| crystal | case | theory | remark | oxygen-17 quadrupolar coupling C_Q [MHz] |
|---|---|---|---|---|
| reduced-density amorphous InGaZnO<sub>4</sub> (ρ = 5.24 g cm⁻³) | O atom (bonded to 1 In, 1 Ga and 1 Zn at 1.85 to 2.09 Å), quenched sample no. 2, free of defects | HSE06 on r2SCAN geometries | such values missed their lab check; a learned potential made the glass | -3.02 |